Simulation summary

Crystal  Symmetry  Case  Theory  Remark  Result
Cu4Zn3  C2/m  -  HSE06  -  density of states within about 0.4 eV of the Fermi energy 0.215 states/eV per atom
TiVC (100)  I-4m2, tetragonal  d<sub>slab</sub> = 4.1 Å  WC  -  density of states within about 0.2 eV of the Fermi energy 0.688 states/eV per atom
LaScPd2  P4/mmm  (110) surface, 9.5 Å film  PBEsol  -  density of states within about 0.2 eV of the Fermi energy 0.798 states/eV per atom
Ru<sub>2</sub>Ir<sub>3</sub>Zn (110)  P4/mmm, tetragonal  d<sub>slab</sub> = 3.8 Å  r²SCAN+SOC  -  density of states within about 0.2 eV of the Fermi energy 1.521 states/eV per atom
Ru2Ni3Al2Si3  Amm2  -  r2SCAN  -  density of states within about 0.4 eV of the Fermi energy 0.282 states/eV per atom; Hill shear modulus 84.66 GPa; Hill-averaged Young's modulus 225.4 GPa; VRH Poisson's ratio 0.331; longitudinal sound velocity v<sub>l</sub> (polycrystalline) 6.789 km s⁻¹; isotropic aggregate V<sub>S</sub> 3.410 km s⁻¹
Ba2MnReO6  I4/mmm  neutral O vacancy (site 1 of 2), 30-atom cell, from the pure elements  r2SCAN  doubtful: it includes the strain energy of another functional's geometry  defect formation energy 4.44 eV
RbMg<sub>4</sub>Sb<sub>3</sub>  R-3m, rhombohedral  neutral Mg vacancy defect (VMg) (4-fold site), supercell of 32 atoms  HSE06  -  computed widest gap in the density of states around E<sub>F</sub> 1.156 eV; computed E<sub>LUMO</sub> − E<sub>HOMO</sub> 0.000 eV
Ni<sub>7</sub>Al  Fm-3m, cubic  neutral Ni vacancy defect (VNi) (next to 12 Ni), supercell of 32 atoms, under aluminum-rich conditions  r²SCAN+rVV10  doubtful: it includes the strain energy of another functional's geometry  defect formation energy 1.67 eV
MgCuAgGeO<sub>4</sub>  I-4, tetragonal  -  LDA  -  cell volume per atom 12.2 Å³ per atom
Mg3HgZn4Te8  P3m1  neutral Zn vacancy (site 1 of 4), 48-atom cell, from the pure elements  r2SCAN  -  defect formation energy 2.90 eV
iron(II) diphosphate (010)  P2<sub>1</sub>/c, monoclinic  d<sub>slab</sub> = 4.9 Å  HSE06  -  mean nearest-neighbour distance 1.633 Å; vertical distance between the film's topmost and bottommost nuclei 3.816 Å; minimum interatomic distance 1.522 Å
InAl<sub>2</sub>P<sub>2</sub>Sb (100)  Imm2, orthorhombic  d<sub>slab</sub> = 12.3 Å  r²SCAN+D3(BJ)-ATM  -  valence band maximum below the vacuum level 5.15 eV
bcc molybdenum  -  Sc substitutional (ScMo), 1-in-32 replacement  r²SCAN+SOC  doubtful  density of states within about 0.4 eV of the Fermi energy 0.548 states/eV per atom
Co<sub>2</sub>Ge<sub>3</sub> (010)  C2/c, monoclinic  d<sub>slab</sub> = 9.9 Å  PBEsol  -  computed band gap 0.00 eV
SrMg<sub>4</sub>Zn  Pmma, orthorhombic  neutral antisite Mg on the Sr sublattice (MgSr), supercell of 48 atoms  r²SCAN+rVV10+SOC  -  density of states within about 0.4 eV of the Fermi energy 0.443 states/eV per atom
L12 ZnPt3  Pm-3m  -  HSE06  -  computed band gap 0.00 eV